Calculated properties

r2SCAN predicts that a P–S defect pair (PGe–SGe) in diamond-cubic germanium (most favourable atomic arrangement for each defect charge) has a minimum principal component of the elastic dipole tensor, charge state +1, Fermi level at the valence band maximum (positive for expansion) of -5.2 eV, a second-largest principal value of the elastic dipole tensor P<sub>ij</sub> at q = +1 with the Fermi level at the valence band edge (positive sign for expansion) of -5.2 eV and an elastic dipole tensor, max. principal value (q = +1, E<sub>F</sub> at VBM, > 0 for expansion) of 12.5 eV.

DD-r2SCAN predicts that a B–Ga defect pair (B<sub>Ga</sub>–Ga<sub>i</sub>) in wurtzite gallium nitride [P6<sub>3</sub>mc, No. 186] (most favourable atomic arrangement for each defect charge) (remark: not checked against measurements) has a minimum principal component of the elastic dipole tensor, charge state +1, Fermi level at the valence band maximum (positive for expansion) of 11.8 eV, a second-largest principal value of the elastic dipole tensor P<sub>ij</sub> at q = +1 with the Fermi level at the valence band edge (positive sign for expansion) of 16.0 eV and an elastic dipole tensor, max. principal value (q = +1, E<sub>F</sub> at VBM, > 0 for expansion) of 26.6 eV.

HSE06 predicts that F on C's site next to Sc on Si's site in 4H-SiC [P63mc] (in its lowest form at each charge) (remark: not checked against measurements) has a P<sub>min</sub> (q = 0), lowest principal value of the elastic dipole tensor P<sub>ij</sub> (P > 0 for expansion) of 3.1 eV, an intermediate eigenvalue of the elastic dipole tensor in charge state 0 (positive for lattice expansion) of 13.3 eV and a highest principal component of the elastic dipole tensor, P<sub>max</sub> (charge state 0, positive for expansion of the host) of 37.4 eV.

PBEsol gives a N–vacancy defect pair (NP–VP) in zinc-blende indium phosphide (most stable configuration on the diffusion path) (remark: a rival form or path lies close; the same calculation in r2SCAN missed its lab check) a minimum principal component of the elastic dipole tensor, charge state -1, Fermi level at the valence band maximum (positive for expansion) of -24.6 eV, a second-largest principal value of the elastic dipole tensor P<sub>ij</sub> at q = -1 with the Fermi level at the valence band edge (positive sign for expansion) of -23.5 eV and an elastic dipole tensor, max. principal value (q = -1, E<sub>F</sub> at VBM, > 0 for expansion) of -13.9 eV.

HSE06 gives a S–vacancy defect pair (SO–VO) in rock-salt magnesium oxide (most stable configuration on the diffusion path) (remark: a rival form or path lies close; not checked against measurements) a P<sub>min</sub> (q = 0), lowest principal value of the elastic dipole tensor P<sub>ij</sub> (P > 0 for expansion) of 18.7 eV, an intermediate eigenvalue of the elastic dipole tensor in charge state 0 (positive for lattice expansion) of 19.9 eV and a highest principal component of the elastic dipole tensor, P<sub>max</sub> (charge state 0, positive for expansion of the host) of 20.5 eV.

HSE06 predicts that a Ge–Zr defect pair (GeAl–ZrAl) in alpha-alumina [R-3c, No. 167] (most favourable atomic arrangement for each defect charge) (remark: not checked against measurements) has a P<sub>min</sub> (q = 0), lowest principal value of the elastic dipole tensor P<sub>ij</sub> (P > 0 for expansion) of 27.4 eV, an intermediate eigenvalue of the elastic dipole tensor in charge state 0 (positive for lattice expansion) of 34.8 eV and a highest principal component of the elastic dipole tensor, P<sub>max</sub> (charge state 0, positive for expansion of the host) of 34.8 eV.

DD-r2SCAN gives a C–Nb defect pair (CO–NbZr) in monoclinic zirconia [P2<sub>1</sub>/c, No. 14] (most favourable atomic arrangement for each defect charge) (remark: not checked against measurements) a minimum principal component of the elastic dipole tensor, charge state +3, Fermi level at the valence band maximum (positive for expansion) of -5.3 eV, a second-largest principal value of the elastic dipole tensor P<sub>ij</sub> at q = +3 with the Fermi level at the valence band edge (positive sign for expansion) of 1.5 eV and an elastic dipole tensor, max. principal value (q = +3, E<sub>F</sub> at VBM, > 0 for expansion) of 7.6 eV.

r2SCAN gives a La–Y defect pair (LaZr–YHf) in ordered Hf<sub>0.5</sub>Zr<sub>0.5</sub>O<sub>2</sub> [Pc, No. 7] (ordered phase of the alloy, minimum-energy defect configuration at each q) (remark: not checked against measurements) a P<sub>min</sub> (q = 0), lowest principal value of the elastic dipole tensor P<sub>ij</sub> (P > 0 for expansion) of 23.2 eV, an intermediate eigenvalue of the elastic dipole tensor in charge state 0 (positive for lattice expansion) of 27.7 eV and a highest principal component of the elastic dipole tensor, P<sub>max</sub> (charge state 0, positive for expansion of the host) of 33.2 eV.

HSE06 predicts that Na on Zn's site next to interstitial H in zinc-blende ZnS [F-43m] (in its lowest form at each charge) (remark: the pair may not be bound; not checked against measurements) has a minimum principal component of the elastic dipole tensor, charge state -2, Fermi level at the valence band maximum (positive for expansion) of 7.2 eV, a second-largest principal value of the elastic dipole tensor P<sub>ij</sub> at q = -2 with the Fermi level at the valence band edge (positive sign for expansion) of 7.3 eV and an elastic dipole tensor, max. principal value (q = -2, E<sub>F</sub> at VBM, > 0 for expansion) of 9.3 eV.

DD-r2SCAN gives F on O's site next to Zr on Hf's site in monoclinic HfO2 [P21/c] (in its lowest form at each charge) (remark: not checked against measurements) a minimum principal component of the elastic dipole tensor, charge state -1, Fermi level at the valence band maximum (positive for expansion) of 1.8 eV, a second-largest principal value of the elastic dipole tensor P<sub>ij</sub> at q = -1 with the Fermi level at the valence band edge (positive sign for expansion) of 4.3 eV and an elastic dipole tensor, max. principal value (q = -1, E<sub>F</sub> at VBM, > 0 for expansion) of 13.1 eV.

HSE06 gives a S–Zn defect pair (SN–ZnAl) in 2H-aluminum nitride (most favourable atomic arrangement for each defect charge) (remark: not checked against measurements) a minimum principal component of the elastic dipole tensor, charge state +1, Fermi level at the valence band maximum (positive for expansion) of 17.4 eV, a second-largest principal value of the elastic dipole tensor P<sub>ij</sub> at q = +1 with the Fermi level at the valence band edge (positive sign for expansion) of 19.9 eV and an elastic dipole tensor, max. principal value (q = +1, E<sub>F</sub> at VBM, > 0 for expansion) of 22.9 eV.

r2SCAN predicts that a C–C defect pair (CO–CSi) in alpha-quartz silica [P3<sub>2</sub>21, No. 154] (most favourable atomic arrangement for each defect charge) (remark: the supercell may bias an open shell's anisotropy; not checked against measurements) has a minimum principal component of the elastic dipole tensor, charge state +1, Fermi level at the valence band maximum (positive for expansion) of -14.9 eV, a second-largest principal value of the elastic dipole tensor P<sub>ij</sub> at q = +1 with the Fermi level at the valence band edge (positive sign for expansion) of -2.7 eV and an elastic dipole tensor, max. principal value (q = +1, E<sub>F</sub> at VBM, > 0 for expansion) of 7.5 eV.

r2SCAN gives an In–Ga defect pair (In<sub>Ga</sub>–Ga<sub>i</sub>) in beta-gallium oxide [C2/m, No. 12] (most favourable atomic arrangement for each defect charge) (remark: not checked against measurements) a minimum principal component of the elastic dipole tensor, charge state +3, Fermi level at the valence band maximum (positive for expansion) of 15.3 eV, a second-largest principal value of the elastic dipole tensor P<sub>ij</sub> at q = +3 with the Fermi level at the valence band edge (positive sign for expansion) of 19.8 eV and an elastic dipole tensor, max. principal value (q = +3, E<sub>F</sub> at VBM, > 0 for expansion) of 29.3 eV.

HSE06 gives a S–H defect pair (S<sub>N</sub>–H<sub>i</sub>) in BN (boron nitride) [F-43m, No. 216] (most favourable atomic arrangement for each defect charge) (remark: not checked against measurements) a P<sub>min</sub> (q = 0), lowest principal value of the elastic dipole tensor P<sub>ij</sub> (P > 0 for expansion) of 32.0 eV, an intermediate eigenvalue of the elastic dipole tensor in charge state 0 (positive for lattice expansion) of 32.0 eV and a highest principal component of the elastic dipole tensor, P<sub>max</sub> (charge state 0, positive for expansion of the host) of 32.9 eV.